At the rev-vdW-DF2 level, the Al(CH3)2F* → Al(CH3)2* + F* step on the Al-terminated γ-TiAl(110) slab shows a Al-F distance in the transition state (breaking bond) of 3.66 Å, a magnitude of the transition state's imaginary frequency (rigid slab) of 60 cm-1, a net Bader charge on the adsorbate in the transition state of -1.38 e and a zero-point correction to the forward barrier of -0.01 eV.